Calculated properties

* Y2ScGaAlN5 [Cm]: DFT (LDA) (remark: doubtful: it includes the strain energy of another functional's geometry) enthalpy of formation -1.52 eV atom⁻¹
* W2MoS6 [Cm]: DFT-PBE (remark: doubtful: it includes the strain energy of another functional's geometry) enthalpy of formation -0.83 eV atom⁻¹
* CdSn5O6 [Pmm2]: rVV10 enthalpy of formation -1.34 eV atom⁻¹
* Ag2CuSn [Pmn21]: optB88-vdW (remark: doubtful: it includes the strain energy of another functional's geometry) enthalpy of formation 0.11 eV atom⁻¹